Calculated properties

1. FeGaCm3S7 (space group P6_3): DFT-r2SCAN theoretical band gap in the presence of spin-orbit coupling 0.70 eV
2. ZrTe3 (space group Cmcm): DFT-HSE06 theoretical band gap in the presence of spin-orbit coupling 0.00 eV; vs measured: ZrTe3 (monoclinic, P21/m): band gap 0 eV (a metal, no gap)
3. WAs2 (space group C2/m): DFT-HSE06 theoretical band gap in the presence of spin-orbit coupling 0.00 eV
4. PtFrP (space group P2_1/c): r2SCAN+rVV10 theoretical band gap in the presence of spin-orbit coupling 0.00 eV
5. AuLi2Sb (space group F-43m): DFT-HSE06 theoretical band gap in the presence of spin-orbit coupling 0.00 eV
6. UBiPb2O8 (space group Cmmm): DFT-r2SCAN theoretical band gap in the presence of spin-orbit coupling 0.00 eV
7. Al3Au5Sr2 (space group Ibam): DFT-r2SCAN theoretical band gap in the presence of spin-orbit coupling 0.00 eV
8. K2Cr2HAsO10 (space group P32): DFT-HSE06 theoretical band gap in the presence of spin-orbit coupling 4.39 eV
9. Hf5PdSn3 (space group P63/mcm): DFT-r2SCAN theoretical band gap in the presence of spin-orbit coupling 0.00 eV
10. SnRuNiMn (space group F-43m): DFT-r2SCAN theoretical band gap in the presence of spin-orbit coupling 0.00 eV
11. IrRuMnNb (space group F-43m): DFT-r2SCAN theoretical band gap in the presence of spin-orbit coupling 0.00 eV
12. Nb5TaTe12 (space group C2/m): r2SCAN+rVV10 theoretical band gap in the presence of spin-orbit coupling 0.00 eV
13. Sn6Se5S (space group C2/m): DFT-HSE06 theoretical band gap in the presence of spin-orbit coupling 0.18 eV
14. Eu2TlBr6 (space group P-31m): r2SCAN+rVV10 theoretical band gap in the presence of spin-orbit coupling 0.00 eV
15. AuRhTa2 (space group P4/mmm): DFT-r2SCAN theoretical band gap in the presence of spin-orbit coupling 0.00 eV
16. CdH2I5 (space group P1): r2SCAN+rVV10 theoretical band gap in the presence of spin-orbit coupling 0.00 eV